First-principles data

| compound | space group | theory | net magnetization [μ_B/atom] |
|---|---|---|---|
| Cs₃Rh₂I₉ | P-3m1 | r2SCAN+rVV10 | 0.00 |
| AgBiSbTe₄ | R3m | r2SCAN+D4 | 0.00 |